First-principles data

Ca2OsH6 (Fm-3m) by DFT-HSE06 -> calculated band gap 4.1 eV
wurtzite aluminum phosphide by HSE06@PBE -> calculated band gap 2.7 eV [experiment: AlP (F-43m): band gap 2.5 eV (0 K)]
Cs2Cu2Br5I (Fmm2) by PBE0 -> calculated band gap 1.1 eV
AlInGa2O6 (P-3m1), +0.5% biaxial strain in the (0001) plane by PBEsol+D3 -> calculated band gap 2.1 eV